First-principles data

compound  system  method  remark  Zn 1s XPS binding energy shift (initial-state approximation) referenced to the mean of all Zn sites in the defect-free film [eV]  initial-state chemical shift of the Zn 1s XPS binding energy from the same atom's defect-free value [eV]
melt-quenched amorphous InGaZnO4 (quench rate 3 K/ps)  Zn atom (bonded to 4 O; 3.69 Å from the defect) at an O vacancy holding one H (charge +1; as H on metal; the missing O was bonded to 3 In and 1 Zn; nearest metals In at 2.1 Å, In at 2.1 Å, In at 2.5 Å, Zn at 2.7 Å and Ga at 3.1 Å)  r2SCAN meta-GGA  not checked against measurements; a learned potential made the glass; without the cell's charged background, about 0.2 eV higher per unit of positive charge; with the core hole its sign may differ  0.28  0.09